With LAK on r²SCAN geometries, we obtain for an In atom (bonded to 6 O; 3.70 Å from the defect) at an O vacancy (charge +2; the missing O was bonded to 2 In and 1 Ga; nearest metals Ga at 2.6 Å, In at 2.6 Å, In at 2.8 Å, In at 3.2 Å and In at 3.4 Å) in a-In-Ga-O (cation ratio In:Ga = 2:1) (remark: such values missed their lab check, which had only other elements; a learned potential made the glass; includes a lasting rearrangement of the glass) a C_Q(¹¹⁵In) of 201 MHz.
Calculations on an In atom (bonded to 5 O; to 6 O without the defect; 3.02 Å from the defect) at interstitial H (charge -1; as a hydroxyl; nearest metals Zn at 2.3 Å, Zn at 2.4 Å, In at 2.6 Å, Ga at 2.6 Å and Ga at 2.7 Å) in amorphous In-Ga-Zn-O (In:Ga:Zn = 2:3:1) with r2SCAN meta-GGA (remark: such values missed their lab check, which had only other elements; a learned potential made the glass; metals trap two of the electrons, and in HSE06 such forms are almost never as stable as charge +1; includes a lasting rearrangement of the glass) yield a C_Q(¹¹⁵In) of 207 MHz and a η (EFG) of 0.10.
With r²SCAN with semicore states, we obtain for an In atom (bonded to 6 O at 2.09 to 2.57 Å) in amorphous In-Ga-Zn oxide (In:Ga:Zn = 3:2:1) (defect-free, quenched sample 8) (remark: such values missed their lab check, which had only other elements; a learned potential made the glass) a C_Q(¹¹⁵In) of -213 MHz.
With HSE06 on r²SCAN geometries, we obtain for an In atom (bonded to 5 O; to 6 O without the defect; 2.36 Å from the defect) at an O vacancy (charge +2; the missing O was bonded to 1 In, 2 Ga and 1 Zn; nearest metals In at 2.4 Å, Ga at 2.5 Å, Zn at 2.7 Å, Ga at 2.8 Å and Zn at 3.2 Å) in amorphous In-Ga-Zn-O (In:Ga:Zn = 1:4:1) (remark: such values missed their lab check, which had only other elements; a learned potential made the glass; includes a lasting rearrangement of the glass) a C_Q(¹¹⁵In) of -391 MHz.